* CaAl2Se4 (I422): r²SCAN crystallographic density D_x 3.83 g/cc, cohesive energy per atom 4.15 eV atom⁻¹
* rhombohedral Th2SbAs (R-3m): PBEsol V/N 28.6 Å3/atom
* Cu2PdSn (F-43m): r²SCAN+rVV10 V/N 14.6 Å3/atom
* trigonal CaPb2As2 (P-3m1): r²SCAN+rVV10 theoretical band gap E_g 0.00 eV
* cubic Rb2KAs (Fm-3m): HSE06 theoretical band gap E_g 0.94 eV
* orthorhombic KHg2 (Imma): r²SCAN optical transmission window width above the lowest-energy plasmon 0.31 eV, bandwidth of hyperbolic dispersion 0.01 eV, CIELAB chroma C*_ab 16, CIELAB L* 58, a* 10, CIE b* -13
* SnP2Se6 (R3): HSE06 theoretical min. direct gap 1.35 eV
* Rb3HfSbS2 (Cm): r²SCAN with spin-orbit coupling Rashba parameter at the VBM (r2SCAN) 1.24 eV Å, valley splitting at the valence band maximum (r2SCAN) 0.000 meV